Simulation summary

[RPBE] Cl-segregated Ir(111)/Ti(0001) coincidence interface, area per solute 1.02 nm², surface cell ratio 16:13, relative rotation 13.9°, residual Ti strain 2.7% / 2.7% (remark: the same calculation in r2SCAN missed its lab check; an idealized interface, with no sites tried inside the Ti; the interface's composition is only metastable; a lower structure may exist; a lower, rearranged form isn't counted; the conductor would break within itself first): Rice-Wang change in cleavage work per impurity atom (negative when embrittling), impurity left on the Ti side of the cleaved interface = -6.08 eV
[LC-ωPBE-D3(BJ)/SMD//B3LYP-D4] aqueous cleavage of the Si-F bond of Si(OSiH3)3-F (a cluster model of fluorinated SiO2) by water, associative pathway in pure water, 3 extra explicit H2O (remark: this method missed its lab check; the change with temperature is unreliable): log10(k_Eyring/s⁻¹) per bond at 80 °C in pure water = 1.7, log10(k_Eyring/s⁻¹) per bond at 160 °C in pure water = 1.9
[PBEsol + a wind-force scattering model] HfSi2 (hafnium disilicide) [Cmcm], vacancy-mediated Hf self-diffusion jump, jump distance 3.66 Å, fractional displacement (-1, 0, 0) (remark: the same calculation in r2SCAN missed its lab check; another atom leaves its site on the way; its sign is often wrong in transition metals): electron-wind coefficient K = Z*_wind ρ for current along the jump (negative for a push along the electron flow) = -238 μΩ·cm
[HSE] 4H-carborundum [P6_3mc], P_Si–B_C, lowest formation energy configuration for each q (remark: not checked against measurements): shift of the defect formation energy on -1.5% hydrostatic volume change, q = +1, Fermi level pinned at the valence band maximum = 47 meV, shift of the defect formation energy on +1.5% hydrostatic volume change, q = +1, Fermi level pinned at the valence band maximum = -48 meV, E_form(ε_biax = -2%) − E_form(ε_biax = 0), (001) plane, q = +1, EF = EV = 91 meV, E_form(ε_biax = +2%) − E_form(ε_biax = 0), (001) plane, q = +1, EF = EV = 47 meV, strain-induced shift in formation energy for the lowest-energy defect orientation, uniaxial stress along [100], -1% strain, q = +1, EF = E_VBM = 12 meV, strain-induced shift in formation energy for the lowest-energy defect orientation, uniaxial stress along [100], +1% strain, q = +1, EF = E_VBM = -17 meV